Calculated properties

We ran r²SCAN on Al13Sr7 (space group P-3m1) and found that its N(EF) is 0.43 per eV per atom. When Cs2H6MnRh (space group P-3m1) is calculated with r²SCAN, the N(EF) is 0.22 per eV per atom. When CMo2 (space group P-3m1) is calculated with r²SCAN, the N(EF) is 0.45 per eV per atom. We ran r²SCAN on AlCuLu (space group P-62m) and found that its N(EF) is 0.54 per eV per atom. When Au2GaGeLa (space group P4/nmm) is calculated with r²SCAN, the N(EF) is 0.34 per eV per atom. We ran r²SCAN on HfTi2Rh (space group P4/mmm) and found that its N(EF) is 1.11 per eV per atom. When CaScSi2 (space group Amm2) is calculated with r²SCAN, the N(EF) is 0.56 per eV per atom. We ran r²SCAN on PtSeY2 (space group Cmcm) and found that its N(EF) is 0.64 per eV per atom. We ran r²SCAN on Ba2Ga3Al4Sn (space group P-4m2) and found that its N(EF) is 0.23 per eV per atom. We ran r2SCAN+U on AgCu3Cr4O12 (space group Im-3) and found that its N(EF) is 0.35 per eV per atom. When Al2NbNi3 (space group P4/mmm) is calculated with r²SCAN, the N(EF) is 0.62 per eV per atom. We ran r²SCAN on Co3MnSi4 (space group R3) and found that its N(EF) is 0.068 per eV per atom. When GaPt2SiSr (space group P4/nmm) is calculated with r²SCAN, the N(EF) is 0.54 per eV per atom. When Fe5IrPt4 (space group Pmmm) is calculated with r²SCAN, the N(EF) is 0.40 per eV per atom. When LaNiCuAs2 (space group I-4m2) is calculated with r²SCAN, the N(EF) is 0.50 per eV per atom. When CaYNi2P2 (space group P-3m1) is calculated with r²SCAN, the N(EF) is 0.27 per eV per atom.